DFT results

Q: What does PET-OMAD-S (machine-learned potential) give for orthorhombic W2V2CN3 [Pmm2]?
A: The bulk modulus K is 334 GPa.

Task: estimate the DFT-PBEsol result for Zr2Ir3Al2 [R-3m].
Answer: bulk modulus K 184 GPa

Task: estimate the MACE-MPA-0 (machine-learned potential) result for Ga5NP3As [R3m].
Answer: bulk modulus K 79 GPa

Q: What does DFT-PBEsol give for monoclinic Rh3K3Te5Se [Cm]?
A: The bulk modulus K is 46 GPa.

Task: estimate the DFT-PBEsol result for Mn2FeCoAl8 [I4/mmm].
Answer: bulk modulus K 148 GPa

Q: What does DFT-HSE06 give for orthorhombic tantalum niobium phosphide (TaNbP2) [Pmm2]?
A: The bulk modulus K is 216 GPa.

Task: estimate the PET-OMAD-S (machine-learned potential) result for tetragonal magnesium copper gallium selenide (Mg2CuGaSe4) [I-42m].
Answer: bulk modulus K 55 GPa

Q: What does PET-OMAD-S (machine-learned potential) give for tetragonal magnesium beryllium mercury sulfide (MgBeHg2S4) [I-42m]?
A: The bulk modulus K is 65 GPa.